{"formula": "FeVF6", "sg": "R-3", "xc": "r2SCAN+U", "cell volume per atom [Å3/atom]": 12.5}
{"formula": "ZrPtSn", "sg": "F4̄3m", "xc": "derived from r2SCAN and from the RPA on formation and cohesion (on PBE's orbitals)", "RPA correction to the formation energy [eV per atom]": 0.03}
{"formula": "Fe2CoIr", "sg": "P4/mmm", "xc": "r2SCAN meta-GGA", "enthalpy of formation [eV per atom]": -0.19}
{"formula": "Sc₂UO₆", "sg": "P4₂/mnm", "xc": "DFT (PBE)", "mass per unit volume [g cm⁻³]": 5.96, "energy relative to competing phases [meV atom⁻¹]": -22, "cohesive energy of the solid [eV per atom]": 7.05}
{"formula": "LiFeS₂", "sg": "R3", "xc": "r2SCAN meta-GGA", "computed min. direct gap [eV]": 1.40}
{"formula": "Sr₂GaOsO₆", "sg": "P4/mmm", "xc": "HSE06 hybrid DFT", "cell volume per atom [Å3/atom]": 12.0}
{"formula": "CsBiF6", "sg": "Fm-3m", "xc": "HSE06 hybrid DFT", "computed min. direct gap [eV]": 5.83}
{"formula": "YAcPdSe2S", "sg": "Cmcm", "case": "compare: mixture", "xc": "RPBE", "V_RPBE [Å3/atom]": 24.43, "energy of formation E_f at the RPBE level [eV per atom]": -1.642}
{"formula": "inverse spinel CuFe₂O₄", "sg": "Imma", "xc": "r2SCAN meta-GGA", "mass per unit volume [g cm⁻³]": 5.42, "energy relative to competing phases [meV atom⁻¹]": 28, "cohesive energy of the solid [eV per atom]": 4.91, "experiment": "CuFe2O4 (tetragonal spinel, I41/amd): density = 5.35 g/cm³ (X-ray density)"}
{"formula": "LiMgN", "sg": "F4̄3m", "xc": "r2SCAN meta-GGA", "mass per unit volume [g cm⁻³]": 2.47, "energy relative to competing phases [meV atom⁻¹]": -66, "cohesive energy of the solid [eV per atom]": 3.47, "experiment": "LiMgN (antifluorite type): density = 2.41 g/cm³"}
{"formula": "YPO₄·H₂O", "sg": "P3₂", "xc": "r2SCAN+rVV10", "net magnetic moment μ [Bohr magnetons per atom]": 0.00}
{"formula": "Ta₂Mo₃B₄", "sg": "Immm", "xc": "DFT (PBE)", "net magnetic moment μ [Bohr magnetons per atom]": 0.00}